First-principles data

## wurtzite boron nitride, +1.5% biaxial strain in (0001), no Poisson relaxation
HSE06@PBE results
calculated band gap: 6.7 eV
measured: unstrained BN (hexagonal, P63/mmc): band gap 6.0 eV (direct)

## VZnLa2O6 (space group P4/mmm)
PET-OMat-S (machine-learned potential) results
lowest optical phonon at the zone centre (negative if imaginary): -97.10 cm⁻¹